According to B3LYP-D4/C-PCM with no outer waters, the water-solvated [Co(C8H4O4)(H2O)5] complex (octahedral, quartet, ligand bound by 1 carboxyl O; ligand, in any protonation state: phthalate) has a Co-O(carboxy) bond length of 2.044 Å, a distance from Co to the nearest coordinated water oxygen of 2.117 Å and a longest Co–water bond distance of 2.155 Å.